the reaction Mo(NH2)(HI)I* → Mo(NH2)I* + HI* on Mo/N-terminated β-Mo2N(001) | harmonic transition-state theory on r2SCAN+rVV10//rev-vdW-DF2 (remark: the same calculation in rev-vdW-DF2 missed its lab check on barriers; the program warned about an electronic state) | base-10 logarithm of the per-site reverse rate constant in s⁻¹ at 300 °C and unit coverages 8.9
single Li atom on freestanding 1H-WSe2 monolayer with one Se vacancy in the top Se layer | r2SCAN+rVV10 (remark: this method missed its lab check; the path crosses beside the opening) | energy of the transition state for crossing the sheet, with the free atom as zero 1.48 eV | transition-state energy of through-layer migration, bulk lithium as reference 3.10 eV | saddle-point energy for permeation through the sheet, relative to an adatom on the pristine sheet 2.68 eV
N on O's site in amorphous In-Ga-Zn oxide (In:Ga:Zn = 1:2:1), at an O site originally bonded to Ga at 1.82 Å, Ga at 1.85 Å, Ga at 2.09 Å, Fermi level at the conduction band minimum, against ½N2 and ½O2 | hybrid DFT (HSE06) (remark: a learned potential made the glass; not checked against measurements, and a related check on crystals missed; a single hole may be bound too weakly; one site in one model; includes a lasting rearrangement of the glass) | formation energy of the defect in the 0 charge state 4.36 eV
m-phase HfO2 (P21/c) with a silicon content of 6.25% of all cations, film constrained in plane to the (111) net of the polar phase, biaxially strained by -1%, own lowest-energy orientation, alloy modeled by one Hf30Si2O64 SQS | DFT-PBEsol (remark: not checked against measurements; the monoclinic phase is strongly distorted) | shortest edge length of the pseudo-cubic unit cell 5.005 angstrom | intermediate pseudocubic lattice parameter 5.138 angstrom | longest pseudocubic lattice parameter 5.364 angstrom
baddeleyite-type hafnia, substitutional arsenic on the oxygen site, charge -1, on the O site with 3 Hf at 2.04 to 2.14 Å, atom: As with 5 Hf at 2.43 to 3.07 Å and 8 O at 2.73 to 3.07 Å, part of the defect | PBEsol ΔSCF on r2SCAN geometries (remark: such values missed their lab check) | ΔEB(As 3d) relative to As_Hf (q = +1) -6.03 eV
reaction Al(iPr-amd)I* → Al(iPr-amd)* + I* on Al/Ni-terminated NiAl(110), iPr-amd: N,N'-diisopropylacetamidinate | r2SCAN+rVV10//rev-vdW-DF2 (remark: the same calculation in rev-vdW-DF2 missed its lab check; a bond is so stretched that an adsorbate may be little more than its pieces) | Ea from the adsorbed reactant 0.22 eV
amorphous In-Ga-Zn-O (In:Ga:Zn = 1:3:2), Zn atom (neighbours O at 2.02, 2.08, 2.19 and 2.40 Å; H at 1.58 Å; nearest metal Zn at 2.81 Å; 1.58 Å from the defect) at interstitial H (charge -1; as H on metal; nearest metals Zn at 1.6 Å, Ga at 2.2 Å, Zn at 2.7 Å, Ga at 2.9 Å and In at 3.0 Å) | LAK ΔSCF on r2SCAN geometries (remark: not checked against measurements; a learned potential made the glass; usually not the lowest form at this charge; without the cell's charged background, about 0.2 eV higher per unit of positive charge) | Zn 2p binding energy relative to the average for zinc in the defect-free film -0.31 eV
vapor-phase abstraction reaction of ZrCl4 with hydrogen atoms producing ZrCl3 and HCl | r2SCAN-D4//ωB97X-D3(BJ) (remark: the same calculation in ωB97M-V missed its lab check on transition metals' reaction enthalpies) | H(products) − H(reactants) at 298 K 55.4 kJ/mol
a-InGaZnO4 at a low density of 5.24 g/cm³, O atom (bonded to 1 In, 1 Ga and 2 Zn at 1.85 to 2.19 Å), melt-quench model no. 5, without defects | HSE06 on r2SCAN geometries (remark: such values missed their lab check; a learned potential made the glass) | C_Q (e²qQ/h) of ¹⁷O -2.51 MHz
additional Cd atom in organosilicate glass (SiCOH) with a 25% fraction of CH2 bridging groups, total charge +1, EF halfway between the band edges, sample mean over cells with the metal at each cell's lowest-energy site | HSE06 on r2SCAN geometries (remark: not checked against measurements; the glass is a bond-switching model) | solution energy (atomic Cd reference) 1.41 eV
aqueous cleavage of the Si-O bond of Si(C2H5)(OH)2-OSiH3 (a cluster model of a low-k film or a silane's monolayer) by F⁻, associative attack at 1 molar etchant, with 3 more water molecules included explicitly | LC-ωPBE-D3(BJ)/SMD//B3LYP-D4 (remark: this method missed its lab check; the change with temperature is unreliable) | base-10 logarithm of the per-bond Eyring rate in s⁻¹ at 80 °C and an etchant concentration of 1 mol L⁻¹ -0.6
quartz-type germania, substitutional boron on the germanium site, charge -1, atom: O with 1 B at 1.48 Å and 1 Ge at 1.72 Å, 1.5 Å from the defect | PBEsol ΔSCF on r2SCAN geometries (remark: such values missed their lab check) | change in oxygen 1s binding energy from its perfect-crystal value -1.39 eV
a free-standing (101) film of 8 cation layers cut from polar orthorhombic (Pca21) Hf0.5Zr0.5O2, polar axis c, Hf and Zr in alternate planes, with 1 × (F⁻ added on the positive face and H⁺ added on the negative face) per 37 Å² cell | one-shot HSE06 on r2SCAN+rVV10 orbitals and geometries (remark: not checked against measurements; sensitive to the arrangement of H) | change in ionization potential relative to the bare film (from the bulk VBM, averaged over both surfaces) -0.10 eV
tantalum pentachloride (TaCl5) (C2/m) | rev-vdW-DF2 (remark: not checked against measurements; has imaginary modes) | formation energy per atom -1.5 eV/atom [experiment: formation enthalpy = -859 kJ/mol, or -1.484 eV/atom (monoclinic, 298 K)]
ferroelectric LiTaO3 (R3c), interstitial Ar | G₀W₀@r2SCAN + r2SCAN relaxation energies (remark: the carriers may be the host's own; a lower state may be missing; the guest may have taken a host atom's site; an unsure finite-size correction; the host's gap is unsure; the carriers probably lie mostly on the host's atoms; not converged with the cell's size; not checked against measurements) | (+3/+4) CTL above the VBM 1.48 eV
isolated system of one neutral copper atom and one neutral iridium atom, lowest electronic state found, relative to the separated-atom limit | scalar-relativistic PBE0 (remark: not checked against measurements; lacks spin-orbit coupling, which matters here) | interaction potential at an internuclear distance of 1 Å 155.8 eV | interaction potential at an internuclear distance of 1.1 Å 95.46 eV | interaction potential at an internuclear distance of 1.2 Å 58.69 eV | interaction potential at an internuclear distance of 1.3 Å 36.06 eV | interaction potential at an internuclear distance of 1.4 Å 22.00 eV | interaction potential at an internuclear distance of 1.5 Å 13.19 eV
reaction TiN* → Ti* + N* on N/Ti-terminated TiN(100) | rev-vdW-DF2 (remark: this method missed its lab check) | Ea from the adsorbed reactant 3.08 eV
amorphous SiO2 film surface with an areal OH density of 4.1/nm², reaction O-H* + Ru(EtCp)(dmpd) → O-Ru(dmpd)* + EtCpH (Ru(EtCp)(dmpd) = (2,4-dimethylpentadienyl)(ethylcyclopentadienyl)ruthenium), supercell area of 1.45 nm² | rev-vdW-DF2//r2SCAN+rVV10 (remark: r2SCAN+rVV10 missed its lab check on barriers; an approximate top, which may be no true saddle; one patch of a glass that a learned potential made; the saddle may be that of another motion; the slab has a lower form) | ΔE‡ (from the adsorbed state) 1.38 eV | ETS relative to the separated reactants 0.25 eV
gas-phase dissociative ionization e⁻ + Ru(PhEt)(dmbd) → Ru(dmbd) + PhEt⁺ + 2 e⁻, PhEt: ethylbenzene, dmbd: 2,3-dimethylbutadiene | B2GP-PLYP-D3(BJ)//ωB97X-D3(BJ) (remark: not checked against measurements) | thermochemical threshold at 0 K 12.27 eV
hydroxylated wurtzite ZnO(0001), with 5.6 bridging OH per nm², F atom (in F5W; bonded to W, and to Zn of the surface) of the adsorbed product of the step O-H* + WF6 → O-WF5* + HF, coverage 0.92 per nm² | r2SCAN ΔSCF on r2SCAN+rVV10 geometries (remark: its lab check passed, but had no case like this; the slab has an unscreened polarization field; the slab's own field lowers the top's lines by roughly 0.2 eV against the substrate's; the product may have lower forms) | F 1s core-electron binding energy (CEBE) from the adsorbate-free substrate's vacuum level on a scale anchored to one measured line 687.66 eV
gas-phase reaction Si2Cl6 → Si(SiCl3)Cl2 + Cl | a collision-limit estimate on ωB97M(2)//PBE0-D3(BJ) (remark: not checked against measurements) | log10 of the upper-bound first-order rate constant (s⁻¹) in the high-pressure limit at 200 °C -31.6 | log10 of the upper-bound first-order rate constant (s⁻¹) in the high-pressure limit at 300 °C -22.9 | log10 of the upper-bound first-order rate constant (s⁻¹) in the high-pressure limit at 400 °C -16.8
gas-phase dissociative ionization e⁻ + GaCl2(SMe) → GaCl(SMe) + Cl⁺ + 2 e⁻ | CCSD(T)//ωB97X-D3(BJ) (remark: not checked against measurements) | thermochemical threshold at 0 K 17.16 eV
Al-doped rutile TiO2 with 2 Al replacing Ti and 1 O vacancy per 16 formula units, lowest-energy configuration found, (101) film under +1% biaxial strain, space group P1, ideal rutile axes | r2SCAN+rVV10 (remark: this method missed its lab check; the rutile cell can't hold a distortion that may lower it; for one orientation of the dopants; the cell is polar, so this may be a frozen ferroelectric's response; r2SCAN+rVV10 missed a lab check of how strain shifts anatase's soft mode; undoped rutile TiO2 comes out much too soft) | soft TO mode frequency for E ∥ a 68 cm-1 | soft-mode frequency along the b axis 68 cm-1 | frequency of the c-polarised soft phonon 61 cm-1 | soft-mode share of the a-axis lattice permittivity 0.12 | soft-mode fraction of the ionic dielectric constant along b 0.13 | soft-mode fraction of the ionic dielectric constant along c 0.68
rhodium metal (Rh) (Fm-3m), lithium diffusing by the vacancy mechanism, on the Rh sublattice, in a pair with one Rh vacancy | DFT (r2SCAN) | net atomic charge of Li from Bader analysis, lowest-energy state 0.85 e | magnetic moment of Li in the lowest-energy state 0.0 Bohr magnetons | ground-state relaxation volume -6.7 Å³ | nearest lithium-rhodium separation in the lowest-energy state 2.66 angstrom